Calculated properties

Compound & Space group & Case & Method & Calculated bandgap energy [eV] \\
\hline
Zr$_2$CrWTa$_4$C$_8$ & P$\bar{1}$, no. 2 & +1.5% biaxial strain in the (001) plane & HSE06 & 0.00 \\